At the LAK on r²SCAN geometries level, MgZnO₂ in space group Pmc2₁ doped to 2.6×10²¹ cm⁻³ with Nb on the Zn sublattice (12.5% of sites) (long-range-ordered alloy, q = 0 dopant with periodic images, r2SCAN lattice of the undoped host, site point group m, no SOC) (remark: not checked against measurements; the host is distorted throughout the cell; another form is close in energy, and other methods may prefer it) shows a mean position of the majority-spin Nb d resonance in the conduction band with respect to the valence band top of 5.00 eV, a lower band edge of the majority-channel Nb d resonance in the conduction band with respect to the VBM of 4.21 eV, a top of the niobium d level, majority spin, in the conduction band, above the valence band edge of 5.54 eV, an occupancy of the majority-spin Nb d-like state in the CB of 0.0 % and a share on Nb of the majority-spin Nb d level in the conduction band of 63 %.